DFT results

MACE-MPA-0 (machine-learned potential) run on Cu5In (Cmmm), nickel on the copper site (site 1 of 3), on 1 of 30 sublattice sites finished: substitution energy = -0.18 eV
GGA-PBEsol run on ReSTe (F-43m), tungsten on the rhenium site, on 1 of 16 sublattice sites finished: theoretical gap between filled and empty levels = 0.000 eV
TM run on IrNiGe2Si2 (R-3m), arsenic on the germanium site, on 1 of 8 sublattice sites (remark: doubtful: it includes the strain energy of another functional's geometry) finished: substitution energy = 0.11 eV
r2SCAN+D3(BJ) run on AuGaTe2 (P1) finished: lattice constant a = 4.338 Å, lattice constant b = 7.519 Å, lattice constant c = 8.193 Å
r²SCAN run on PtPdTe2Se2 (Pc), neutral Te-on-Se antisite (next to 1 Pd, 2 Pt and 1 Te), 24-atom cell finished: mean outward shift of the defect site's first shell of neighbours = 0.064 Å, largest shift of a host atom = 0.075 Å
r²SCAN run on AgSnBi (F-43m), gold on the silver site, 12.5% Au doping finished: density of states within about 0.4 eV of the Fermi level = 0.371 states/eV per atom
GGA-PBEsol run on Ba3TaTi2O9 (P-3m1) finished: volume = 12.9 Å³ per atom
WC run on In3Au4Sb3Bi2 (Cm), neutral antimony-on-indium antisite defect (site 1 of 3), cell size N_atoms = 36 finished: density of states within about 0.4 eV of the Fermi level = 0.386 states/eV per atom